Simulation summary

- AlW [P3m1]: PET-OMAD-S (machine-learned potential) formation energy from the elements 0.1 eV per atom